{"compound": "ScSeF", "space_group": "C2/m", "system": "at the lattice parameters of InSeF", "method": "rVV10", "wavenumber of the lowest-lying optical phonon at the Brillouin zone centre (negative if imaginary) [cm^-1]": 65.46}
{"compound": "CdHg2ZnTe2S2", "space_group": "Cm", "method": "HSE06", "me* [m_e]": 0.08}